First-principles data

SiH4(ads) → SiH3(ads) + H(ads) on Mo(110) at a F precoverage of 7.1 nm⁻², 1.12 nm² cell by harmonic transition-state theory on rev-vdW-DF2 (remark: this method missed its lab check on clean surfaces' barriers; the layer rearranges into a higher form than its reference, and a lower one may exist) -> log10 of the probability of reaction per impinging gas molecule at 300 °C, provided the layer does not block it 0.0
reaction Ru(C6H6)(chd)* → Ru(C6H6)* + chd* on Ru(0001) precovered with 5.0 O per nm², 1.59 nm² cell, chd: 1,3-cyclohexadiene by harmonic transition-state theory on rev-vdW-DF2 (remark: this method missed its lab check on clean surfaces' barriers; the path may rise further; any barrier to entering the layer is left out; only an estimate, as no saddle converged; may be too fast, as any rise to the separated fragments isn't counted) -> log10 of the probability of reaction per impinging gas molecule at 300 °C, provided the layer does not block it -1.0